Computed values

With rev-vdW-DF2, we obtain for a single V adatom on bare α-quartz SiO2(0001), closed by siloxane bridges (remark: the same calculation in r2SCAN+rVV10 missed its lab check on metal adatoms) an adsorption energy from the free atom (negative if bound) of -0.413 eV.
With RPBE, we obtain for a single Mn adatom on Hf(0001) (remark: the same calculation in r2SCAN+rVV10 missed its lab check on metal adatoms; the adatom is metastable, as it's lower once it enters or rearranges the surface; the slab's magnetism may be an artefact) an adsorption energy from the free atom (negative if bound) of -2.714 eV.